Computed values

| Formula | Space group | Case | Theory | Formation energy with Fermi level at valence band top (charge +2) [eV] |
|---|---|---|---|---|
| Li8PbO6 | R-3 | interstitial O, in the growth that favours it most | r²SCAN with HSE06 band edges | 0.66 |